Simulation summary

* Br₃CdCs₂I [P4/nmm]: r²SCAN+rVV10 magnetic moment 0.0 μ_B/atom
* BiPbTh [P4/nmm]: r²SCAN+rVV10 K_0 70 GPa
* AlLuMg₃Yb₃ [R-3m]: r2SCAN D_calc 6.27 g/cm3, energy relative to competing phases 31 meV per atom, cohesive energy 2.55 eV/atom, density of states at the Fermi level 0.82 per eV per atom
* Ga₂GeTe [I-42d]: PBE volume per atom 28 Å^3/atom
* AlIrTiZn [F-43m]: r2SCAN D_calc 9.64 g/cm3, energy relative to competing phases -3 meV per atom, cohesive energy 4.96 eV/atom
* TiSeI [P3m1]: r²SCAN+rVV10 volume per atom 26 Å^3/atom
* CeNi5Si3 [Cmcm]: PBEsol log₁₀ T_Kondo (in K) 2.6, Ce 4f⁰ weight in the Kondo model 13 %, mean hybridisation ⟨Δ_4f⟩ from −3 to 0 eV relative to E_F 109 meV
* BeCs₂Sn₄ [F-43m]: r2SCAN D_calc 5.09 g/cm3, energy relative to competing phases 152 meV per atom, cohesive energy 2.69 eV/atom